Formula	Symmetry	System	Method	Remark	Common logarithm of the vacancy content per matrix atom that puts half of the C in C–vacancy complexes at 100 °C	Common logarithm of the vacancy content per matrix atom that puts half of the C in C–vacancy complexes at 400 °C	Common logarithm of the vacancy content per matrix atom that puts half of the C in C–vacancy complexes at 800 °C
HfN	Fm-3m	C at a vacancy trap on the Hf sublattice	DFT (r2SCAN)	not checked against measurements	-8.7	-4.7	-2.9